Simulation summary

According to DFT (r2SCAN), a neutral O-site vacancy (V_O) in calcium-ferrite-type CaGa2O4 in Pnma (site 4c at 0.08 0.25 0.57, O-rich) has a ΔEf of 5.7 eV.
According to DFT (r2SCAN), a neutral Pt vacancy in B19 VPt in Pmma (Pt-rich) has a ΔEf of 3.5 eV.
At the DFT (r2SCAN) level, a neutral F-site vacancy (V_F) in TlIn3F10 in Pmma (site 4i at 0.04 0 0.32, F-rich) shows a ΔEf of 4.9 eV.
At the DFT (r2SCAN) level, a neutral In-site vacancy (V_In) in Ti2InC in P63/mmc (In-rich) shows a ΔEf of 2.4 eV.
At the DFT (r2SCAN) level, a neutral In-site vacancy (V_In) in CaRhIn in Pnma (In-rich) (remark: ends as Rh on In's site beside a vacancy of Rh) shows a ΔEf of 2.2 eV.
According to DFT (r2SCAN), a neutral O-site vacancy (V_O) in NaCuO in I4/mmm (O-rich) has a ΔEf of 4.3 eV.
According to DFT (r2SCAN), a neutral Zn vacancy in Ta2Ru3Zn in P4/mmm (Zn-rich) has a ΔEf of 1.9 eV.
According to DFT (r2SCAN), a neutral W-site vacancy (V_W) in copper tungstate in P-1 (W-rich) has a ΔEf of 12.2 eV.